Calculations on IrNa2Si3 (#194) with r²SCAN yield a Si p-projected N(E_F) of 0.180 per eV per atom of any kind. Calculations on Li3Ir2Si6 (P3m1) with r²SCAN yield a Si p-projected N(E_F) of 0.202 per eV per atom of any kind.